DFT results

According to r2SCAN+rVV10, monoclinic Rb<sub>2</sub>Er<sub>2</sub>PaTe<sub>6</sub> (space group C2/m, no. 12) has an electron density of states mass of 4.0 m_e, an effective density of conduction states at 300 K of 2e+20 per cm³, a distance to the next conduction band of its spin of 0.00 eV, a distance to the conduction bottom of the other spin of 0.12 eV, a hole density of states mass of 16 m_e and an effective density of valence states at 300 K of 1.6e+21 per cm³.
According to r2SCAN+rVV10, rhombohedral LuAg<sub>3</sub>Cl<sub>6</sub> (space group R-3, no. 148) has an electron density of states mass of 0.36 m_e, an effective density of conduction states at 300 K of 5.4e+18 per cm³, a distance to the next conduction band of 1.52 eV, a hole mass of 2.7 m_e, a hole density of states mass of 7.6 m_e and an effective density of valence states at 300 K of 5.2e+20 per cm³.
At the r²SCAN level, orthorhombic RbCuPdF<sub>5</sub> (space group Pnma, no. 62) shows an electron density of states mass of 17 m_e, an effective density of conduction states at 300 K of 1.7e+21 per cm³, a distance to the next conduction band of its spin of 0.00 eV, a hole mass of 3.1 m_e, a hole density of states mass of 4.6 m_e and an effective density of valence states at 300 K of 2.5e+20 per cm³.
At the r²SCAN level, trigonal SrRuVO<sub>6</sub> (space group P3, no. 143) shows an electron density of states mass of 17 m_e, an effective density of conduction states at 300 K of 1.8e+21 per cm³, a distance to the next conduction band of its spin of 0.01 eV, a hole mass of 8.1 m_e, a hole density of states mass of 7.1 m_e and an effective density of valence states at 300 K of 4.8e+20 per cm³.
At the r2SCAN+U+rVV10 level, HgMnCl6 (space group R-3m) shows an electron density of states mass of 7.3 m_e, an effective density of conduction states at 300 K of 5e+20 per cm³, a distance to the next conduction band of its spin of 0.02 eV, a hole mass of 3.0 m_e, a hole density of states mass of 6.8 m_e and an effective density of valence states at 300 K of 4.5e+20 per cm³.
At the r2SCAN+rVV10 level, monoclinic AgBi<sub>3</sub>Se<sub>5</sub> (space group C2/m, no. 12) shows an electron density of states mass of 0.47 m_e, an effective density of conduction states at 300 K of 8.2e+18 per cm³, a distance to the next conduction band of 0.11 eV, a hole mass of 0.52 m_e, a hole density of states mass of 0.65 m_e and an effective density of valence states at 300 K of 1.3e+19 per cm³.
At the r²SCAN level, Rb3In(IO3)6 (space group P-1) shows an electron density of states mass of 1.4 m_e, an effective density of conduction states at 300 K of 4.3e+19 per cm³, a distance to the next conduction band of 0.28 eV, a hole mass of 1.5 m_e, a hole density of states mass of 2.4 m_e and an effective density of valence states at 300 K of 9.2e+19 per cm³.
According to r2SCAN+rVV10, rhombohedral ordered In<sub>0.5</sub>Al<sub>0.5</sub>Sb (space group R3m, no. 160) has an electron density of states mass of 0.21 m_e, an effective density of conduction states at 300 K of 2.4e+18 per cm³, a distance to the next conduction band of 0.18 eV, a hole mass of 0.31 m_e, a hole density of states mass of 0.80 m_e and an effective density of valence states at 300 K of 1.8e+19 per cm³.
At the r2SCAN+rVV10 level, rhombohedral TlScSeS (space group R3m, no. 160) shows an electron density of states mass of 1.4 m_e, an effective density of conduction states at 300 K of 4.4e+19 per cm³, a distance to the next conduction band of 0.81 eV, a hole mass of 0.34 m_e, a hole density of states mass of 0.43 m_e and an effective density of valence states at 300 K of 7.1e+18 per cm³.
At the r²SCAN level, apatite-type Ba<sub>5</sub>Os<sub>3</sub>O<sub>15</sub>Cl shows an electron density of states mass of 13 m_e, an effective density of conduction states at 300 K of 1.2e+21 per cm³, a distance to the next conduction band of its spin of 0.00 eV, a distance to the conduction bottom of the other spin of 0.03 eV, a hole mass of 35 m_e and a hole density of states mass of 13 m_e.
At the r2SCAN+rVV10 level, rhombohedral Sr<sub>2</sub>P<sub>2</sub>Se<sub>6</sub> (space group R-3, no. 148) shows an electron density of states mass of 1.4 m_e, an effective density of conduction states at 300 K of 4.1e+19 per cm³, a distance to the next conduction band of 0.16 eV, a hole mass of 1.0 m_e, a hole density of states mass of 2.2 m_e and an effective density of valence states at 300 K of 8.5e+19 per cm³.
At the r²SCAN level, orthorhombic disodium ditungstate (space group Cmc2<sub>1</sub>, no. 36) shows an electron density of states mass of 2.1 m_e, an effective density of conduction states at 300 K of 7.9e+19 per cm³, a distance to the next conduction band of 0.03 eV, a hole mass of 3.3 m_e, a hole density of states mass of 8.9 m_e and an effective density of valence states at 300 K of 6.7e+20 per cm³.
At the r2SCAN+U+rVV10 level, tetragonal Tl<sub>4</sub>Mn<sub>3</sub>Cl<sub>10</sub> (space group I4/mmm, no. 139) shows an electron density of states mass of 1.7 m_e, an effective density of conduction states at 300 K of 5.3e+19 per cm³, a distance to the next conduction band of its spin of 0.00 eV, a hole mass of 5.8 m_e, a hole density of states mass of 4.6 m_e and an effective density of valence states at 300 K of 2.5e+20 per cm³.
At the r2SCAN+rVV10 level, KTl2InBr4 (space group P2/m) shows an electron density of states mass of 0.49 m_e, an effective density of conduction states at 300 K of 8.6e+18 per cm³, a distance to the next conduction band of 0.25 eV, a hole mass of 0.37 m_e, a hole density of states mass of 0.52 m_e and an effective density of valence states at 300 K of 9.4e+18 per cm³.
According to r²SCAN, cubic Y<sub>2</sub>Pt<sub>2</sub>S<sub>7</sub> (space group Fd-3m, no. 227) has an electron density of states mass of 0.84 m_e, an effective density of conduction states at 300 K of 1.9e+19 per cm³, a distance to the next conduction band of 0.00 eV, a hole mass of 0.79 m_e, a hole density of states mass of 2.4 m_e and an effective density of valence states at 300 K of 9.2e+19 per cm³.
According to r²SCAN, triclinic In<sub>6</sub>Sn<sub>8</sub>S<sub>19</sub> (space group P1, no. 1) has an electron density of states mass of 1.3 m_e, an effective density of conduction states at 300 K of 3.9e+19 per cm³, a distance to the next conduction band of 0.30 eV, a hole mass of 1.3 m_e, a hole density of states mass of 1.9 m_e and an effective density of valence states at 300 K of 6.5e+19 per cm³.
At the r2SCAN+rVV10 level, monoclinic BaAg<sub>2</sub>SiTe<sub>3</sub>Se (space group Cm, no. 8) shows an electron density of states mass of 0.42 m_e, an effective density of conduction states at 300 K of 6.9e+18 per cm³, a distance to the next conduction band of 1.48 eV, a hole mass of 0.37 m_e, a hole density of states mass of 0.37 m_e and an effective density of valence states at 300 K of 5.7e+18 per cm³.
According to r2SCAN+rVV10, triclinic Mn<sub>9</sub>Te<sub>8</sub> (space group P1, no. 1) has an electron density of states mass of 3.1 m_e, an effective density of conduction states at 300 K of 1.4e+20 per cm³, a distance to the next conduction band of its spin of 0.01 eV, a hole mass of 0.47 m_e, a hole density of states mass of 0.94 m_e and an effective density of valence states at 300 K of 2.3e+19 per cm³.
According to r2SCAN+rVV10, monoclinic Cs<sub>2</sub>HoTmSe<sub>4</sub> (space group P2/m, no. 10) has an electron density of states mass of 1.1 m_e, an effective density of conduction states at 300 K of 2.9e+19 per cm³, a distance to the next conduction band of 0.00 eV, a hole mass of 0.71 m_e, a hole density of states mass of 1.5 m_e and an effective density of valence states at 300 K of 4.5e+19 per cm³.
According to r2SCAN+rVV10, monoclinic Ba<sub>3</sub>ScBi<sub>3</sub> (space group P2<sub>1</sub>/c, no. 14) has an electron density of states mass of 3.9 m_e, an effective density of conduction states at 300 K of 1.9e+20 per cm³, a distance to the next conduction band of 0.00 eV, a hole mass of 1.4 m_e, a hole density of states mass of 2.2 m_e and an effective density of valence states at 300 K of 8.1e+19 per cm³.
According to r2SCAN+U, ZnMn3O(PO4)3 (space group P21/m) has an electron density of states mass of 2.6 m_e, an effective density of conduction states at 300 K of 1e+20 per cm³, a distance to the next conduction band of its spin of 0.13 eV, a distance to the conduction bottom of the other spin of 0.37 eV, a hole mass of 2.8 m_e and a hole density of states mass of 3.4 m_e.
At the r²SCAN level, triclinic Y<sub>4</sub>Cu<sub>7</sub>O<sub>16</sub> (space group P-1, no. 2) shows an electron density of states mass of 9.3 m_e, an effective density of conduction states at 300 K of 7.1e+20 per cm³, a distance to the next conduction band of its spin of 0.00 eV, a distance to the conduction bottom of the other spin of 0.00 eV, a hole mass of 9.4 m_e and a hole density of states mass of 4.2 m_e.
According to r2SCAN+rVV10, rhombohedral NaUSb<sub>2</sub>S<sub>6</sub> (space group R3, no. 146) has an electron density of states mass of 6.8 m_e, an effective density of conduction states at 300 K of 4.5e+20 per cm³, a distance to the next conduction band of its spin of 0.02 eV, a distance to the conduction bottom of the other spin of 0.24 eV, a hole mass of 19 m_e and a hole density of states mass of 6.3 m_e.
According to r2SCAN+U, monoclinic Ag<sub>2</sub>CuNiF<sub>6</sub> (space group P2<sub>1</sub>/c, no. 14) has an electron density of states mass of 14 m_e, an effective density of conduction states at 300 K of 1.3e+21 per cm³, a distance to the next conduction band of its spin of 1.78 eV, a hole mass of 11 m_e, a hole density of states mass of 11 m_e and an effective density of valence states at 300 K of 9.2e+20 per cm³.
According to r²SCAN, monoclinic SrRh(PO<sub>4</sub>)<sub>2</sub> (space group C2/m, no. 12) has an electron density of states mass of 12 m_e, an effective density of conduction states at 300 K of 1e+21 per cm³, a distance to the next conduction band of its spin of 1.82 eV, a hole mass of 5.1 m_e, a hole density of states mass of 10 m_e and an effective density of valence states at 300 K of 8e+20 per cm³.
At the r²SCAN level, tetragonal K<sub>6</sub>PbO<sub>5</sub> (space group I4mm, no. 107) shows an electron density of states mass of 0.55 m_e, an effective density of conduction states at 300 K of 1e+19 per cm³, a distance to the next conduction band of 2.57 eV, a hole mass of 11 m_e, a hole density of states mass of 11 m_e and an effective density of valence states at 300 K of 8.9e+20 per cm³.
According to r2SCAN+rVV10, triclinic C<sub>11</sub>H<sub>14</sub>O<sub>3</sub> (space group P1, no. 1) has an electron density of states mass of 3.7 m_e, an effective density of conduction states at 300 K of 1.8e+20 per cm³, a distance to the next conduction band of 0.39 eV, a hole mass of 8.1 m_e, a hole density of states mass of 12 m_e and an effective density of valence states at 300 K of 1e+21 per cm³.
According to r2SCAN+rVV10, trigonal RbAgPbCl<sub>6</sub> (space group P312, no. 149) has an electron density of states mass of 1.6 m_e, an effective density of conduction states at 300 K of 4.9e+19 per cm³, a distance to the next conduction band of 4.01 eV, a hole mass of 16 m_e, a hole density of states mass of 17 m_e and an effective density of valence states at 300 K of 1.8e+21 per cm³.
At the r²SCAN level, LiV3Co4Sb4 (space group I-42m) shows an electron density of states mass of 0.96 m_e, an effective density of conduction states at 300 K of 2.4e+19 per cm³, a distance to the next conduction band of 0.28 eV, a hole mass of 2.0 m_e, a hole density of states mass of 7.0 m_e and an effective density of valence states at 300 K of 4.7e+20 per cm³.
At the r2SCAN+rVV10 level, triclinic Sc(NO<sub>3</sub>)<sub>2</sub>(OH)·3H<sub>2</sub>O (space group P-1, no. 2) shows an electron density of states mass of 4.5 m_e, an effective density of conduction states at 300 K of 2.4e+20 per cm³, a distance to the next conduction band of 0.12 eV, a hole mass of 27 m_e, a hole density of states mass of 18 m_e and an effective density of valence states at 300 K of 1.9e+21 per cm³.
At the r2SCAN+rVV10 level, triclinic C<sub>10</sub>H<sub>8</sub>O<sub>4</sub> (space group P-1, no. 2) shows an electron density of states mass of 2.3 m_e, an effective density of conduction states at 300 K of 9e+19 per cm³, a distance to the next conduction band of 0.51 eV, a hole mass of 4.4 m_e, a hole density of states mass of 5.7 m_e and an effective density of valence states at 300 K of 3.5e+20 per cm³.
According to r²SCAN, orthorhombic Sr<sub>2</sub>AlTiS<sub>5</sub> (space group Cmc2<sub>1</sub>, no. 36) has an electron density of states mass of 11 m_e, an effective density of conduction states at 300 K of 9.3e+20 per cm³, a distance to the next conduction band of its spin of 0.21 eV, a hole mass of 14 m_e, a hole density of states mass of 15 m_e and an effective density of valence states at 300 K of 1.5e+21 per cm³.